First-principles data

the aqueous cleavage of the Nb-O bond of NbO(OH)2-ONbO(OH)2 (a cluster model of Nb2O5) by H2O2 (keeping its O-O bond), 3 further explicit waters, etchant at 1 mol/L, a path on which the metal first binds the new group | LC-ωPBE-D3(BJ)/SMD//B3LYP-D4 (remark: this method missed its lab check; includes the metal's uptake of water; the metal may hold too few waters; forms with a further bridge, which can be much lower, were left out) | ΔG of the reactant complex vs. separated reactants (25 °C): 4.0 kJ mol⁻¹ | ΔG for forming the first intermediate, with the bond unbroken and a new non-water ligand on the metal, from the separate reactants at 25 °C: -7.9 kJ mol⁻¹ | Gibbs free energy of the second transition state (H transfer) relative to the separated reactants at 25 °C: -0.2 kJ mol⁻¹ | G(INT2) − G(separated reactants) at 25 °C (bond intact, new non-aqua ligand on the metal): -7.6 kJ mol⁻¹ | Gibbs energy ΔG at 25 °C of the third intermediate referenced to the separated reactants (uncleaved bond, new ligand other than water at the metal centre): -11.7 kJ mol⁻¹ | relative Gibbs energy of the post-reaction complex (25 °C, separated reactants as zero): -17.8 kJ mol⁻¹